Q: What does r²SCAN give for Sb-doped CdTe (F-43m, 9.0×10²⁰ cm⁻³, 6.25% of Te sites substituted) (non-SOC calculation, ordered array of charge-neutral dopants, undoped r2SCAN+rVV10 cell parameters) (remark: the same calculation in HSE06 missed its lab check; the mass is rough, as the band is strongly mixed)?
A: The optical effective mass of the holes is 0.617 m_e and the unscreened plasma energy is 1.42 eV.

Task: estimate the r2SCAN-D4/SMD//B3LYP-D4 result for silicon native-oxide cluster Si(OSiH3)2(SiH3)-H: hydrolytic Si-H cleavage by water assisted by NH3 in aqueous solution (microsolvated by 3 extra waters, 1 mol/L etchant, associative route) (remark: this method missed its lab check).
Answer: Gibbs energy barrier at 25 °C (largest rise from the reactants or any minimum reached first) 41.9 kJ/mol and log10 of the Eyring rate per bond in s⁻¹ (25 °C, 1 mol/L of etchant) 5.4

Q: What does RPBE give for a single Nb adatom at a close-packed step of fcc Co(100) (remark: the same calculation in r2SCAN+rVV10 missed its lab check on metal adatoms; the adatom is metastable, as it's lower once it enters or rearranges the surface)?
A: The adsorption energy at the step's foot, from the free atom (negative if bound) is -5.845 eV.

Task: estimate the ωB97X-D3(BJ) result for gaseous Zr(NMe2)3(SMe)⁻ (doublet, anion of: tris(dimethylamido)(methanethiolato)zirconium).
Answer: shortest Zr-N distance (center to ligand) 2.112 Å, longest Zr-N distance (center to ligand) 2.119 Å, Zr-S distance 2.505 Å, smallest N-Zr-N angle 104 degrees, largest N-Zr-N angle 113 degrees and smallest N-Zr-S angle 101 degrees

Q: What does r²SCAN give for a Zn atom (bonded to 4 O; to 5 O without the defect; 3.01 Å from the defect) at an O vacancy holding two H (charge 0; as two H on metals; the missing O was bonded to 2 Ga and 1 Zn; nearest metals Ga at 1.8 Å, Zn at 2.0 Å, Zn at 3.0 Å, Zn at 3.1 Å and Ga at 3.2 Å) in amorphous ternary oxide containing gallium and zinc in a mole ratio of 1 to 1 (remark: such values missed their lab check; a learned potential made the glass; includes a lasting rearrangement of the glass)?
A: The quadrupole coupling C_Q of ⁶⁷Zn is 35.8 MHz and the field-gradient asymmetry η is 0.20.

Q: What does detailed balance with unit sticking on optB88-vdW//rev-vdW-DF2 give for BH2OC(CH3)(CHC(CH3)(O)) adsorbed on Rh(100) (remark: the same calculation in rev-vdW-DF2 missed its lab check on binding energies; a lower, chelated state may have been missed; some starts fell apart, so it may be short-lived)?
A: The log10 of the desorption rate constant in s⁻¹ (200 °C) is -4.2, the log10 of the desorption rate constant in s⁻¹ (300 °C) is -0.2 and the log10 of the desorption rate constant in s⁻¹ (400 °C) is 2.6.

Q: What does r²SCAN give for an O atom (bonded to 2 Ga and 1 Zn; 3.12 Å from the defect) at an O vacancy with one H 2.8 Å away (charge -1; as H on metal; the missing O was bonded to 2 Ga and 1 Zn; the metals nearest to the vacant site are Ga at 1.5 Å, Ga at 1.5 Å, Zn at 2.6 Å, Ga at 3.5 Å and Zn at 3.5 Å) in amorphous Ga-Zn oxide (Ga:Zn = 2:1) (remark: not checked against measurements; a learned potential made the glass; metals trap two of the electrons; without the cell's charged background, about 0.2 eV higher per unit of positive charge; with the core hole its sign may differ)?
A: The initial-state O 1s binding-energy shift (relative to its element's mean in the defect-free film) is 0.27 eV and the initial-state O 1s binding-energy shift (relative to the same atom without the defect) is 0.16 eV.

Q: What does r2SCAN on HSE06 geometries give for a defect pair of H at an interstitial site and Al-site Ca (H(i)–Ca(Al)) in corundum (Al2O3) (charge +2, spin 1, about C1 symmetry, nucleus: O with 4 Al at 1.87 to 2.19 Å and 1 O at 2.15 Å, with the most spin)?
A: The quadrupole coupling eQVzz/h of ¹⁷O is -8.03 MHz and the net spin on the atom (in its Voronoi cell) is 0.479 electrons.

Q: What does binary-encounter-Bethe (BEB) theory on G0W0 levels//ωB97X-D3(BJ) give for gaseous nBuOH (name: 1-butanol) (remark: not checked against measurements)?
A: The electron energy at the peak of the ionization cross section is 77 eV.

Q: What does PBEsol on HSE06 geometries give for a defect pair of H at an interstitial site and S on a lattice site (H(i)–S(Si)) in Si (charge 0, spin 1/2, about C3v symmetry, nucleus: Si with 4 Si at 2.36 to 2.37 Å, 5.91 Å from the atom with the most spin, mean of 6 alike) (remark: the cell is far too small for this state; the isotropic part lacks core polarization)?
A: The isotropic ²⁹Si hyperfine coupling a is -14.8 MHz and the axial ²⁹Si hyperfine coupling b (A∥ = a + 2b) is -0.48 MHz.

Task: estimate the harmonic transition-state theory on optB88-vdW//rev-vdW-DF2 result for the surface reaction AlCl3(ads) → AlCl2(ads) + Cl(ads) on Al/Rh-terminated RhAl(110) initially covered with CH2CHCH2 at 3.0 per nm² (lateral cell area: 1.01 nm²) (remark: the same calculation in rev-vdW-DF2 missed its lab check on clean surfaces' barriers; may be too fast, as any rise to the separated fragments isn't counted).
Answer: log10 of the forward rate constant in s⁻¹ (200 °C) 4.9, log10 of the forward rate constant in s⁻¹ (300 °C) 6.3, log10 of the forward rate constant in s⁻¹ (400 °C) 7.3 and log10 of the reaction probability per collision from the gas (300 °C, if the layer doesn't block it) 0.0

Q: What does RPBE//r2SCAN+rVV10 give for the etch step (*Ge)2GeBr2 + Br(g) → (*Ge)GeBr3 + *Ge• (Br• breaking the Ge-Ge back bond; once the site has reacted with 1 HBr) on Ge(111) capped by a monolayer of H, one on each topmost Ge (A = 1.25 nm² per surface cell) (remark: not checked against measurements; its electronic state is in doubt; without the halogen atom's spin-orbit coupling)?
A: The reaction energy (from the separated reactants to the product) is -1.21 eV.

Task: estimate the HSE06 on r2SCAN geometries result for Zn2SnO4 (P4122) with Ti at 1.5×10²¹ cm⁻³ on 6.25% of Zn sites (uncharged dopants in a regular array, each next to 6 oxygen atoms, r2SCAN lattice as before doping, point symmetry 2 at the dopant, SOC ignored) (remark: this method missed its lab check).
Answer: computed change in the band gap (undoped host with as many electrons in jellium) -0.165 eV, rise of the absorption edge (undoped host with as many electrons in jellium) 1.274 eV, optical effective mass (undoped host with as many electrons in jellium) 0.440 m_e and unscreened plasma energy (undoped host with as many electrons in jellium) 2.20 eV

Task: estimate the HSE06 result for Ti-site Rh (Rh(Ti)) in rutile (O2Ti) (charge 0, spin 1/2, about C2h symmetry, nucleus: Rh with 6 O at 1.95 to 2.00 Å, part of the defect and with the most spin) (remark: transition-metal guests' couplings missed their lab check; the orbital term is left out, and may be large).
Answer: principal ¹⁰³Rh hyperfine value (smallest in size) 16.2 MHz, principal ¹⁰³Rh hyperfine value (middle in size) 17.6 MHz, principal ¹⁰³Rh hyperfine value (largest in size) 83.6 MHz and core-polarization part of the isotropic ¹⁰³Rh hyperfine coupling 13.9 MHz

Task: estimate the r²SCAN result for Si-site Hf (Hf(Si)) in MoSi2 (space group I4/mmm) (remark: not checked against measurements; may not be converged with the cell's size).
Answer: solution energy (against bulk Hf and bulk Si) 1.69 eV

Task: estimate the r2SCAN molecular dynamics result for the recoil ejection of Mo from the surface of pristine Mo(110) after an uptake of 14.3 H atoms nm⁻² (outward kick perpendicular to the surface on the Mo atom (10 Mo-Mo plus 3 Mo-H surface bonds, 1.08 Å below the top atom), 0.84 nm² supercell at 0 K) (remark: this method missed its lab check on differences between elements' cohesive energies; it probably has to squeeze past another atom).
Answer: threshold recoil energy 8.36 eV and ratio of the threshold recoil energy to the frozen-atom removal energy 1.06